Calculated properties

crystal & case & theory & remark & atoms-in-molecules (AIM) net molecular charge [e] & bond distance within the molecule [angstrom] & largest shift in position of a host atom [angstrom] & strain energy E$_{strain}$ of the host glass [eV] \\
\hline
Si$_{30}$C$_{10}$O$_{55}$H$_{30}$ model of organosilicate glass (SiCOH) with a methyl-to-silicon ratio of 1:3 & one N2 molecule, transition state with closest guest–host pair N···H at 2.46 Å, in one cell's bottleneck centred 1.83 Å from the nearest atom of the glass without the guest & r²SCAN+rVV10 & the glass is a bond-switching model & -0.02 & 1.111 & 1.18 & 0.28 \\